DFT results

compound  space group  method  formation energy [eV/atom]
Sc₆RuP₂  P6̄2m, no. 189  optB88-vdW  -0.92